First-principles data

Q: What does PBEsol give for Cu2SiO3 (Cmc2_1, No. 36)?
A: The long-wavelength refractive index (mean over directions) is 2.186.

Task: estimate the PBEsol result for ScInN2 (R-3m).
Answer: long-wavelength refractive index (mean over directions) 3.015 and birefringence (extraordinary less ordinary index) -0.087

Task: estimate the PBEsol result for CaMg2As2 (P-3m1, No. 164) (at 2 GPa).
Answer: long-wavelength refractive index (mean over directions) 3.022

Task: estimate the PBEsol result for Lu2InN3 (P-3m1).
Answer: long-wavelength refractive index (mean over directions) 3.070

Task: estimate the PBEsol result for Si2As2O (Cmc21).
Answer: long-wavelength refractive index (mean over directions) 3.037

Q: What does PBEsol give for Al3PAs2 (I-4m2, No. 119)?
A: The long-wavelength refractive index (mean over directions) is 3.025.

Task: estimate the PBEsol result for LiAlGeO4 (I-4, No. 82).
Answer: long-wavelength refractive index (mean over directions) 1.690 and birefringence (extraordinary less ordinary index) 0.029

Q: What does PBEsol give for BeZnS2 (P6_3mc, No. 186)?
A: The long-wavelength refractive index (mean over directions) is 2.386 and the birefringence (extraordinary less ordinary index) is 0.057.

Q: What does PBEsol give for ordered AlP0.75As0.25 (P-4m2, No. 115)?
A: The long-wavelength refractive index (mean over directions) is 2.939.

When LiAlO2 (phase not stated) is measured, the refractive index is 1.6223 (at 589 nm, middle principal value).
Q: What does PBEsol give for alpha-lithium metaaluminate (R-3m, No. 166)?
A: The long-wavelength refractive index (mean over directions) is 1.764 and the birefringence (extraordinary less ordinary index) is -0.053.

Task: estimate the PBEsol result for LiBSnO4 (I-4, No. 82).
Answer: long-wavelength refractive index (mean over directions) 1.855 and birefringence (extraordinary less ordinary index) 0.028

Q: What does PBEsol give for ScInGaN3 (P3m1, No. 156)?
A: The long-wavelength refractive index (mean over directions) is 3.077.